First-principles data

| Compound | Symmetry | Theory | Result |
|---|---|---|---|
| Bi2CuTaO6 | P21/c | r²SCAN | mh* (∥ b) 1.2 mₑ; mh* (8° from a) 1.6 mₑ; mh* (8° from c*) 3.0 mₑ |
| rhombohedral Ra2NBr | R-3m | r²SCAN+rVV10 | hole effective mass mh* in the (001) plane 1.4 mₑ; hole effective mass along c 1.7 mₑ |
| orthorhombic C6H12Cl4Hg2N4 | Fddd | r²SCAN+rVV10 | mh* (∥ b) 4.8 mₑ; hole effective mass along c 6.6 mₑ; hole effective mass along a 9.5 mₑ |
| C2H8AgClN2O4 | P21/c | r²SCAN+rVV10 | mh* (∥ b) 2.5 mₑ; effective mass of holes at 11° to the c-axis 3.8 mₑ; mh* (11° from a*) 7.3 mₑ |
| KAu3S2 | P-3m1 | r²SCAN+rVV10 | hole effective mass mh* in the (001) plane 0.36 mₑ; hole effective mass along c 1.0 mₑ |
| triclinic C15H13ClN2O3 | P-1 | r²SCAN+rVV10 | m*h (9° off [110]) 2.1 mₑ; m*h (17° off [1−1−1]) 4.3 mₑ; mh* (20° from c*) 7.6 mₑ |
| monoclinic copper zinc tungsten oxide CuZn3W4O16 | P2 | r²SCAN | mh* (17° from c*) 3.6 mₑ; mh* (∥ b) 5.8 mₑ; mh* (17° from a) 16 mₑ |
| trigonal gadolinium holmium silver oxide GdHoAg2O4 | P-3m1 | r²SCAN | hole effective mass mh* in the (001) plane 2.1 mₑ; hole effective mass along c 8.7 mₑ |